Computed values

At the DD-r²SCAN level, a Fe(B) center in cubic BN (charge-state-specific ground-state geometry) (remark: not checked against measurements) shows an isotropic elastic dipole in charge state -1 with the Fermi level at the VBM (positive for lattice expansion) of 27.8 eV.
According to r2SCAN, W on Al's site in B2 NiAl (Pm-3m) (remark: not checked against measurements) has a one third of the trace of the isotropic elastic dipole tensor, Tr(P)/3 (positive if the defect expands the lattice) of 5.5 eV.
According to DD-r²SCAN, a F(O) center in MgO (Fm-3m) (charge-state-specific ground-state geometry) (remark: not checked against measurements) has an isotropic elastic dipole in charge state +1 with the Fermi level at the VBM (positive for lattice expansion) of 1.9 eV.
According to PBEsol, an Au(Cu) center in fcc Cu (remark: this method missed its lab check) has a one third of the trace of the isotropic elastic dipole tensor, Tr(P)/3 (positive if the defect expands the lattice) of 7.0 eV.
At the DD-r²SCAN level, a Hg(C) center in C (Fd-3m) (charge-state-specific ground-state geometry) shows an isotropic elastic dipole in charge state +1 with the Fermi level at the VBM (positive for lattice expansion) of 48.2 eV.
At the r2SCAN level, an Ir(Al) center in fcc Al (remark: the same calculation in PBEsol missed its lab check) shows a one third of the trace of the isotropic elastic dipole tensor, Tr(P)/3 (positive if the defect expands the lattice) of -4.5 eV.
According to r2SCAN, Ta on Sc's site in L12 Al3Sc (Pm-3m) (remark: not checked against measurements) has a one third of the trace of the isotropic elastic dipole tensor, Tr(P)/3 (positive if the defect expands the lattice) of -4.5 eV.
At the r2SCAN level, Ta on Rh's site in Rh (Fm-3m) (remark: the same calculation in PBEsol missed its lab check) shows a one third of the trace of the isotropic elastic dipole tensor, Tr(P)/3 (positive if the defect expands the lattice) of 6.3 eV.